DFT results

When Ta2TiC3 (tantalum titanium carbide) [No. 129] is calculated with GGA-PBEsol, the formation energy is -0.79 eV per atom.

When VB3 (vanadium boride) [No. 166] is calculated with r2SCAN+rVV10 (remark: doubtful: it includes the strain energy of another functional's geometry), the formation energy is -0.42 eV per atom.

When BaBeSi [Pnma] is calculated with GGA-PBEsol, the formation energy is -0.23 eV per atom.

We ran BEEF-vdW on LaMn2O6 (lanthanum manganese oxide) [No. 162] and found that its formation energy is -2.22 eV per atom.

We ran DFT-LDA on Ti6PtAs2 [P-62m] and found that its formation energy is -0.84 eV per atom.

We ran r²SCAN on Li2CaBr4 (lithium calcium bromide) [No. 12] and found that its formation energy is -2.08 eV per atom.

We ran GGA-PBEsol on BaAu2Ga2 intermetallic [No. 139] and found that its formation energy is -0.58 eV per atom.

When SrNiSO6 [P312] is calculated with RPA@r2SCAN, the formation energy is -1.51 eV per atom.